Compound; Symmetry; System; Method; Result; measured
1T-TiTe₂; -; -; r2SCAN+D4; "elongation of the equilibrium morphology 1; flatness of the equilibrium crystal shape 3.42; fractional area of the dominant set of symmetry-equivalent faces on the Wulff polyhedron 57 %; Wulff-averaged surface energy 0.30 J m⁻²; energy of formation for a particle 5 nanometres in size -0.749 eV per atom; Wulff crystal sphericity 0.73"; -
Ca₂Pt₃Si₅ (calcium platinum silicide); Ibam, no. 72; -; DFT-r2SCAN; "crystal density 7.78 g cm⁻³; formation energy with respect to competing phases -31 meV atom⁻¹; atomisation energy per atom 5.34 eV per atom; D(EF) 0.27 per eV per atom"; -
Ca₇Ga₃N₂ (calcium gallium nitride); Cmmm, no. 65; -; r2SCAN+rVV10; compression modulus 51 GPa; -
BaCdCl₄ (barium cadmium chloride); I4₁/a, no. 88; -; r2SCAN+rVV10; "crystal density 3.71 g cm⁻³; formation energy with respect to competing phases 34 meV atom⁻¹; atomisation energy per atom 3.66 eV per atom"; -
BaPbSi₂O₆; Cmcm, no. 63; -; a fit to the RPA's screening (on r2SCAN's bands); inverse screening radius 1.33 Å⁻¹; -
L21 Co₂ZrAl; -; -; DFT-r2SCAN; "modulus of rigidity 98 GPa; Young's modulus E 242 GPa"; -
Ba₄InTaO₈ (barium indium tantalum oxide); Cmmm, no. 65; -; DFT-HSE06; "calculated smallest direct gap 4.99 eV; bandgap calculated with spin–orbit coupling (SOC) 4.86 eV"; -
La₃GaN (lanthanum gallium nitride); Pm3̄m, no. 221; -; DFT-r2SCAN; compression modulus 70 GPa; -
Sm8Pd7PbSb16; I-4m2; -; DFT-r2SCAN; "crystal density 8.67 g cm⁻³; formation energy with respect to competing phases 74 meV atom⁻¹; D(EF) 0.47 per eV per atom"; -
intermetallic PrPd₃Zn₂; P6/mmm, no. 191; Vac_{Pd} (q = 0); r2SCAN with the RPA's correction; Pd vacancy formation energy with RPA correction 2.16 eV; -
hexagonal NbSi₂(101̄1) surface; -; -; DFT (LDA); work function φ 4.8 eV; NbSi2 (P6222): work function = 4.18 eV (298 K)
KVO3; Pbcm; -; DFT-r2SCAN; high-frequency dielectric constant ε∞ (r2SCAN) 3.22; -